optB88-vdW//r2SCAN+rVV10 run on amorphous SiO2 with 4.1 OH per nm², reaction O-H* + MoCl5 → O-MoCl4* + HCl at a full inhibitor layer of butylphosphonic acid (bound by BuPO3H2 + OH* → PC4H10O3* + H2O; 3.4 per nm²), less one molecule per cell,, 1.45 nm² cell (remark: not checked against measurements; from a constrained structure, not a true saddle; one patch of a glass that a learned potential made; the slab has a lower form) finished: ETS − E(separated reactants) = 0.08 eV, surface reaction barrier starting from the adsorbed state = 1.94 eV, inhibitor-induced shift in transition-state energy (inhibited minus uninhibited surface, each at its best site) = 0.70 eV